Calculated properties

[optB88-vdW] Pt10InSn (space group C2/m) (remark: doubtful: it includes the strain energy of another functional's geometry): mixing enthalpy with respect to C2/m Pt5In and C2/m Pt5Sn = -2.768 meV per atom